DFT results

| Compound | Case | Theory | Remark | Result |
|---|---|---|---|---|
| NbO$_{1.82}$N$_{0.45}$/4H-SiC insulator-semiconductor interface | - | r2SCAN with hybrid band edges | a learned potential made the glass | hole barrier 1.318 eV |
| YB$_2$ contact on α-Ga$_2$O$_3$(0001) | - | r2SCAN with HSE06 band edges | this method failed its lab check | electron barrier -0.39 eV; hole barrier 5.01 eV |
| TaCr$_2$ contact on Si(110) | - | DFT-r2SCAN | - | interface energy 0.69 J/m² |
| NiSi on Si(001), with segregated B | - | r2SCAN with HSE06 band edges | this method failed its lab check | electron barrier 0.68 eV; hole barrier 0.44 eV |
| C2/c Ta$_2$O$_5$(111) on I4$_1$/a CaMoO$_4$(112) | - | r2SCAN+rVV10 | - | work of separation 1.24 J/m²; shortest distance across 2.11 Å; interface dipole 0.88 eV |
| Ru$_3$Be on top of SiO$_2$ | - | r2SCAN with HSE06 band edges | a learned potential made the glass; doubtful | hole barrier 4.851 eV |
| Sb substituting for Si at the Ti$_5$Si$_3$(0001)/Si(111) interface | 0.65×10¹⁴ cm⁻² | DFT-r2SCAN | the contact is strongly strained; the reference site may not be converged; an idealized interface; this method failed its lab check | segregation energy (from the interior of Si) -0.92 eV; segregation energy (from the interior of Ti5Si3) -0.44 eV |
| P2$_1$/c HfO$_2$(11-1) on P-4m2 HgCdTe$_2$(001) [zincblende (100)] | - | r2SCAN+rVV10 | - | work of separation 0.36 J/m²; shortest distance across 2.56 Å; interface dipole 0.02 eV |
| junction between InP$_{0.625}$Sb$_{0.375}$ and InAs, pseudomorphic on InAs(001) | - | HSE06+SOC | - | electron barrier from the first layer into the second -0.442 eV; hole barrier from the first layer into the second 0.211 eV; theoretical first layer's gap 0.531 eV; theoretical second layer's gap 0.300 eV |
| I4$_1$/amd TiO$_2$(101) on P-3m1 SrMg$_2$N$_2$(0001) | - | r2SCAN+rVV10 | - | work of separation 1.30 J/m²; shortest distance across 1.74 Å; interface dipole 1.45 eV |
| amorphous SiO2/largely crystalline HfO2 with an oxide layer of 75% B and 25% Nb | - | DFT-r2SCAN | a learned potential made the glass | threshold shift -0.099 V; added thickness 2.478 Å; energy per cation from its crystalline oxide 0.117 eV |
| junction between β-Ga$_2$O$_3$ and β-AlGaO$_3$, pseudomorphic on β-Ga$_2$O$_3$(−201) | - | a dielectric-dependent hybrid+SOC | - | electron barrier from the first layer into the second 0.850 eV; theoretical first layer's gap 5.050 eV; theoretical second layer's gap 6.054 eV |
| P-4m2 InGaP2(100) [zincblende (110)] on P-4m2 AlInP2(100) [zincblende (110)] | - | r2SCAN+rVV10 | - | work of separation 2.10 J/m²; shortest distance across 2.36 Å; interface dipole 0.09 eV |
| P6$_3$/m Sr$_3$GaN$_3$(0001) with a Pm-3m LaMg(100) overlayer | - | r2SCAN+rVV10 with HSE06 band edges | this method failed a lab check: a barrier's change between two metals on one substrate | electron barrier -0.60 eV; hole barrier 2.02 eV |
| NiSi$_2$(001)/Si(001) interface | - | DFT-r2SCAN | an idealized interface; this method failed its lab check | electron barrier 0.22 eV; hole barrier 0.56 eV |
| P6$_3$/mmc La(0001) on C2/c Ba$_2$ZnO$_3$(001) | - | r2SCAN+rVV10 | - | shortest distance across 2.40 Å; interface dipole 2.47 eV |
| P4/mbm YB$_4$(001) on I4/mmm Ca$_4$Sb$_2$O(001) | - | r2SCAN+rVV10 | this method failed a lab check: work of separation | work of separation 2.04 J/m² |
| vertical In2Se3-oct/ZrSe$_3$ heterostructure of monolayers | - | HSE06 with r2SCAN's spin-orbit shift | unreliable, as it has next to no gap | theoretical lower sheet's gap 1.222 eV; theoretical upper sheet's gap 1.504 eV |
| F-43m GaAs(110)/I-42d CuInSe$_2$(110) stack | - | r2SCAN+rVV10 | - | valence offset (film less substrate) -0.13 eV |
| junction between Al$_{0.375}$Ga$_{0.625}$As$_{0.5625}$Sb$_{0.4375}$ and Al$_{0.0625}$Ga$_{0.9375}$As$_{0.4375}$Sb$_{0.5625}$, pseudomorphic on InP(001) | - | HSE06+SOC | - | electron barrier from the first layer into the second -0.192 eV; hole barrier from the first layer into the second -0.247 eV; theoretical first layer's gap 1.216 eV; theoretical second layer's gap 0.777 eV |
| P6$_3$/mmc Zr(0001) on Pm-3m Ca$_3$BiN(110) | - | r2SCAN+rVV10 | this method failed a lab check: work of separation | work of separation 1.44 J/m² |
| Hf$_2$Si contact on 4H-SiC(0001) | - | DFT-r2SCAN | - | interface energy 1.80 J/m² |
| NbIr contact on β-Ga$_2$O$_3$(-201) | - | DFT-r2SCAN | - | interface energy 0.87 J/m² |
| P4/mmm PdHg(110) on P6$_3$/mmc Ru(10-10) | - | r2SCAN+rVV10 | - | work of separation 3.00 J/m²; shortest distance across 2.50 Å; contact potential -0.38 eV |
| crystalline V$_3$YN$_4$ on top of ZrO$_2$, with 2 interfacial O atoms per nm² | - | DFT-r2SCAN | a learned potential made the glass | work function of the parted electrode 4.167 eV; unrelaxed work of separation 3.133 J/m² |
| F-43m ZrCoBi(110) on Pm-3m Sr$_3$BiN(110) | - | r2SCAN+rVV10 | - | work of separation 1.17 J/m²; shortest distance across 1.95 Å; interface dipole 2.14 eV |
| P-3m1 MgCl$_2$(0001) with an I4/m Zr$_5$Te$_4$(110) overlayer | - | r2SCAN+rVV10 with HSE06 band edges | this method failed a lab check: a barrier's change between two metals on one substrate | electron barrier 1.26 eV; hole barrier 5.74 eV |
| F-43m CdSe(110)/Cmcm CaPtO$_3$(110) stack | - | r2SCAN+rVV10 with HSE06 band edges | - | valence offset (film less substrate) -0.37 eV; conduction offset (film less substrate) -2.09 eV |
| R-3m Ge4As2Te7(0001) on P63/m Ba4Ta2O9(0001) | - | r2SCAN+rVV10 | - | work of separation 0.22 J/m²; shortest distance across 3.49 Å; interface dipole 0.55 eV |
| R3m InSe(0001)/I4/mmm Ba$_4$As$_2$O(001) stack | - | r2SCAN+rVV10 with HSE06 band edges | - | valence offset (film less substrate) -0.79 eV; conduction offset (film less substrate) -0.80 eV |
| B$_{0.9}$P$_{0.1}$O$_{1.6}$/4H-SiC insulator-semiconductor interface | - | r2SCAN with hybrid band edges | a learned potential made the glass | hole barrier 3.838 eV |
| Fd-3m ScNi$_2$(100) on P-31m CaSb$_2$O$_6$(10-12) | - | r2SCAN+rVV10 | this method failed a lab check: work of separation | work of separation 4.56 J/m² |